Computed values

Compound & Symmetry & Theory & R(450 nm) [%] & R(550 nm) [%] & R(633 nm) [%] & R(650 nm) [%] \\
\hline
RhNi2MgC & No. 123 & r2SCAN & 47 & 50 & 52 & 52 \\
Ir2Mg5Sr & No. 71 & r2SCAN & 49 & 59 & 60 & 61 \\
Sn4Ca & No. 74 & r2SCAN & 75 & 76 & 77 & 76 \\
MgNi2Cu & I4/mmm & r2SCAN & 52 & 55 & 59 & 60 \\
In2Cu4Ti3 & No. 164 & r2SCAN & 48 & 49 & 50 & 51 \\
neptunium antimonide & No. 225 & r2SCAN+rVV10 & 36 & 38 & 39 & 39 \\
Ni5Ti4Mg & No. 123 & r2SCAN & 50 & 41 & 34 & 34 \\
LaCaSi4 & No. 119 & r2SCAN & 47 & 51 & 53 & 53 \\
ZrScSb2 & No. 166 & r2SCAN+rVV10 & 43 & 41 & 44 & 43 \\
Ca2RhAg & P4/mmm & r2SCAN & 62 & 65 & 72 & 73 \\
PdRuMo2 & No. 139 & r2SCAN & 66 & 67 & 66 & 66 \\
AuAg8F6 & No. 147 & r2SCAN & 18 & 21 & 18 & 18 \\
Ga2Sr5 & No. 72 & r2SCAN & 54 & 59 & 59 & 60 \\
Ni8As2P & C2/m & r2SCAN & 45 & 52 & 58 & 58 \\
SnCu4Cr & No. 216 & r2SCAN & 60 & 70 & 68 & 68 \\
In6HfLa & No. 123 & r2SCAN & 63 & 66 & 66 & 66 \\